Calculated properties

When an In atom (bonded to 4 O and 1 H; to 5 O without the defect; 2.18 Å from the defect) at an O vacancy holding one H (charge +1; as H on metal; the missing O was bonded to 1 In and 2 Ga; nearest metals Ga at 1.8 Å, Ga at 1.8 Å, In at 2.2 Å, Zn at 3.4 Å and In at 3.4 Å) in low-density a-InGaZnO4 (ρ = 5.53 g/cm³) is calculated with HSE06 on r2SCAN geometries (remark: such values missed their lab check, which had only other elements; a learned potential made the glass), the indium-115 quadrupolar coupling C_Q is 408 MHz.
We ran r2SCAN+rVV10 on SiH(NMe2)3 adsorbed on bare θ-TaN(0001), ending in Ta (associative (non-dissociative) adsorption at 1.12 nm⁻²) (remark: the surface is metastable, as it has a lower form; at best metastable, as a reacted form is lower in r2SCAN+rVV10) and found that its shortest N-Ta bond length between adsorbate and surface is 2.29 angstrom, its largest change in d(Si–N) from the free to the adsorbed molecule is 0.166 angstrom, its largest change in d(Si–H) from the free to the adsorbed molecule is 0.055 angstrom and its largest change in d(C–N) from the free to the adsorbed molecule is 0.034 angstrom.
We ran rev-vdW-DF2 on CoCp2 adsorbed on bare RuAl(110) (associative (non-dissociative) adsorption at 1.00 nm⁻²) (remark: the same calculation in r2SCAN+rVV10 missed its lab check; partly dissociated, with a bond stretched by over 18%; at best metastable, as a reacted form is lower in r2SCAN+rVV10) and found that its ΔE_ads (negative means binding) is -2.21 eV.
We ran DFT-r2SCAN on Zr-substituted β-Ga2O3 (C2/m, Zr on Ga sites, Zr/(Zr+Ga) = 4.17 at.%, 1.6×10²¹ cm⁻³) (charge-neutral periodic doping, site bonded to 6 oxygen atoms, cell fixed to the undoped r2SCAN lattice, dopant site symmetry m, no spin-orbit interaction) (remark: the same calculation in HSE06 missed its lab check) and found that its calculated shift in band-gap energy when the undoped host is given as many electrons, balanced by a uniform positive background charge is -0.020 eV, its increase in the absorption threshold energy on adding the same number of electrons to the undoped host in jellium is 1.356 eV, its electron optical mass in the jellium-doped pure host at equal carrier density is 0.483 mₑ and its unscreened Drude plasma energy with the dopants replaced by jellium at the same free-electron density is 2.13 eV.
We ran ωB97M-V//ωB97X-D3(BJ) on the gas-phase DEA pathway of Ru(CO)5 with Ru(CO)4⁻ as the ionic fragment and CO as the neutral fragment (remark: not checked against measurements) and found that its thermodynamic energy threshold E_thr at 0 K is -0.42 eV.
We ran transition-state theory on HSE06-D3(BJ)//r2SCAN+rVV10 on the reaction SiHCl3(g) → SiHCl2* + Cl* (dissociative adsorption) at the two atoms of one dimer (bare Si and bare Si) on H-covered silicon (001) surface with 2×1 periodicity, apart from the reaction site, containing one As atom in the nearest like top-layer site not bonded to the reaction site (As with no H attached, in-plane cell area 2.36 nm2) (remark: r2SCAN+rVV10 missed its lab check on barriers) and found that its log10[k(800 °C)/s⁻¹], starting from the adsorbed state is 11.1 and its log10[k(1000 °C)/s⁻¹], starting from the adsorbed state is 11.2.
We ran r2SCAN-D4//ωB97X-D3(BJ) on the gas-phase ion-pair formation e⁻ + Zr(OMe)3 → Zr(OMe)2⁺ + OCH3⁻ + e⁻ (remark: not checked against measurements) and found that its thermodynamic energy threshold E_thr at 0 K is 9.29 eV.
We ran B2GP-PLYP-D3(BJ)//ωB97X-D3(BJ) on dissociative ionization of gaseous HCOOH by electron impact to give rearranged O2CH⁺, neutral H and 2 outgoing electrons (parent molecule: formic acid) (remark: this method's mean absolute error is over its lab check's limit) and found that its thermodynamic energy threshold E_thr at 0 K is 12.14 eV.